reaction 1/2 [CoCl2]2(g) + 1/2 Si2H6(g) → Co(s) + SiCl2(g) + 3/2 H2(g) / RPBE//rev-vdW-DF2 (remark: this method missed its lab check, putting depositions too far uphill) / ΔE_elec of reaction -0.54 eV / reaction Gibbs energy at 200 °C with all gaseous species at partial pressures of 1 bar -1.39 eV / reaction Gibbs energy at 300 °C with all gaseous species at partial pressures of 1 bar -1.54 eV / reaction Gibbs energy at 400 °C with all gaseous species at partial pressures of 1 bar -1.70 eV
α-Al2O3 (space group R-3c), Vac(O)-Ca(Al) pair, charge 0, spin 1/2, about C1 symmetry, nucleus: Al with 5 O at 1.83 to 1.96 Å, with the most spin / hybrid DFT (HSE06) / N↑ − N↓ in the atom's Voronoi cell 0.268 electrons / net s-electron spin within the atom's projector augmented-wave sphere 0.027 electrons / p contribution to the site's PAW-sphere spin magnetisation 0.042 electrons / atomic d spin population ρ_d (PAW sphere) 0.015 electrons